Computed values

We ran optB88-vdW on Zr2AuAg (space group I4/mmm) and found that its calculated E_g is 0.00 eV.
When a freestanding sheet of BiInTe₃ (space group P2₁/m) (2 layers) is calculated with r²SCAN, the calculated E_g is 0.64 eV.
When MgCd₃Ga₅ (space group Fmm2) is calculated with vdW-DF3-opt2, the calculated E_g is 0.00 eV.
When In₂AlNAs₂ (space group P3m1) is calculated with HSE06, the calculated E_g is 0.00 eV.
When a (100) film of Zr2PtSi2Ge (about 8 Å thick (on the ordered crystal's own axes), with Ti for the outermost Ge) is calculated with HSE12, the calculated E_g is 0.00 eV.
We ran HSE06 on Sr₂Bi₂O₅ (space group Pnma) and found that its calculated E_g is 3.22 eV.
When Cs2N3Br (space group P4/mbm) is calculated with mTASK, the calculated E_g is 6.19 eV.
When 2H-WSe₂ is calculated with LDA, the calculated E_g is 0.96 eV. Experiment gives it a band gap of 1.2 eV (2H, bulk, indirect).
When the (100) surface plane of ScCo₄Sb₂ (space group P4₂/mnm) (10.9 Å film) is calculated with HSE06, the calculated E_g is 0.00 eV.
When In₂Al₁₀P₄Bi₃As₅ (space group P1) is calculated with M06-2X, the calculated E_g is 3.21 eV.
We ran r²SCAN on the (11-20) surface plane of La₂RhPtP₂ (space group P-6m2) (6.2 Å film) and found that its calculated E_g is 0.00 eV.
When Lu₂PbCl₂ (space group R-3m) is calculated with rVV10, the calculated E_g is 0.00 eV.